1. SrCaCoMoO6 [I-4]: DFT (r2SCAN) (remark: doubtful: the cell and its end members may not have kept one structure) excess enthalpy over a mechanical mixture of I4/m Sr<sub>2</sub>CoMoO<sub>6</sub> and I4/m Ca<sub>2</sub>CoMoO<sub>6</sub> 4.683 meV atom⁻¹